| Crystal | Case | Functional | Remark | Adsorption energy before reaction (negative if bound) [eV] | Reaction energy (from the separated reactants to the separated products) [eV] | Reaction energy (from the separated reactants to the adsorbed products, before desorption) [eV] | Desorption energy of the gaseous product [eV] |
|---|---|---|---|---|---|---|---|
| (101)-oriented alpha-cristobalite SiO2 with a silanol number of 4.9 OH/nm2 (all single silanols) | reaction Mg-O-H* + InMe3 → Mg-O-InMe2* + CH4 (next cycle's ligand exchange; following O-H* + MgCp2 → O-Mg(C5H5)* + CpH and then O-Mg(C5H5)* + H2O → O-Mg(OH)* + CpH; the grafted Mg is bonded to two O and one OH of the surface), 1.63 nm² cell | RPBE//r²SCAN+rVV10 | not checked against measurements; the reference surface relaxed to a lower form; the starting fragment isn't quite the equation's | -0.18 | -1.67 | -1.59 | -0.08 |